Calculated properties

1. GeSSe in C2, #5: r2SCAN (remark: doubtful) electronic density of states near the Fermi level (within about 0.4 eV) 0.150 states/eV per atom